| compound | case | method | remark | result |
|---|---|---|---|---|
| crystalline HfNbN2/amorphous ZrO2 interface, with 2 O/nm² at the interface | - | r²SCAN | a learned potential made the glass; this method failed its lab check | effective work function 3.870 eV |
| ScIn3 on c-BN(110) | - | r2SCAN with HSE06 band edges | this method failed its lab check | electron barrier 2.23 eV; hole barrier 3.55 eV |
| Bi/CdZnTe2(001) interface | - | r²SCAN | - | interface energy 0.51 J/m² |
| AlSb(110) [F-43m] grown on HfO2(110) [Fm-3m] | - | r2SCAN+rVV10 with HSE06 band edges | - | valence offset (film less substrate) 4.13 eV; conduction offset (film less substrate) 0.25 eV |
| monolayer PtS2 on IrO2(110) | - | r2SCAN+rVV10 | - | unrelaxed work of separation 0.470 J/m²; spacing 2.202 Å; work function of the contact 5.980 eV; change of vacuum level on adding the sheet -0.239 eV |
| YGa2(0001) [P6/mmm]/Rb2Se(111) [Fm-3m] | - | r2SCAN+rVV10 | this method failed a lab check: work of separation | work of separation 0.63 J/m² |
| TaRh3/AlGaN2(000-1) interface | - | r2SCAN with HSE06 band edges | this method failed its lab check | electron barrier 1.44 eV; hole barrier 2.75 eV |
| AlAs on (001) GaAs with Sb substitution for As at the interface | 1.56×10¹⁴ cm⁻² | r²SCAN | - | segregation energy (from the interior of GaAs) 0.00 eV; segregation energy (from the interior of AlAs) -0.31 eV; partition energy (inside AlAs less inside GaAs) 0.31 eV; shift of the band offsets (AlAs less GaAs) 0.00 eV |